W-Pt compound WPt8 (space group No. 139), (001) facet, 3.9 Å film by hybrid DFT (HSE06) -> work function φ 5.6 eV
Sc-Fe-Rh compound Sc4FeRh3 (space group No. 139) by DFT (r2SCAN) -> c33 264.9 GPa, c44 59.82 GPa, Poisson's ratio νH in the Hill approximation 0.293, longitudinal wave speed cL in a polycrystal 5.811 km s⁻¹, transverse sound velocity vt of the polycrystalline aggregate 3.144 km s⁻¹, Debye temperature (elastic) 413.5 K
ordered Hg0.5Zn0.5S(010) surface (space group No. 8), 9.8 Å film by hybrid DFT (HSE06) -> calculated bandgap 2.2 eV
LaCoPdSb2 (lanthanum cobalt palladium antimonide) (space group No. 129) by hybrid DFT (HSE06) -> DOS within ~0.2 eV of EF 0.310 states/eV per atom
AsBe2PSr(100) surface (space group No. 107), 5.6 Å film by DFT (PBEsol) (remark: doubtful: the cells may differ in a second way, such as a distortion that only some of them made, so their differences needn't come from the stated change) -> work function φ 3.9 eV
Ti-Mo-Al compound TiMoAl4 (space group No. 74) by HSE12 -> net magnetic moment μ 0.1 μ_B/atom
Ti-Mo-Ru compound Ti3MoRu2 (space group No. 123), (110) facet, 8.7 Å film by BEEF-vdW (remark: doubtful: it includes the strain energy of another functional's geometry) -> specific surface energy 2.5 J/m2
Sn2Ge2S6SeTe (space group Cm) by PET-OMat-S (machine-learned potential) -> Voigt–Reuss–Hill shear modulus 23.61 GPa, E_VRH 59.15 GPa, frequency of the highest optical mode at Γ in the computed cell 306.2 cm⁻¹, enthalpy of mixing ΔH_mix from the R3m end members Sn4S6SeTe and Ge4S6SeTe 9.090 meV/atom, Poisson's ratio νH in the Hill approximation 0.253, longitudinal wave speed cL in a polycrystal 3.960 km s⁻¹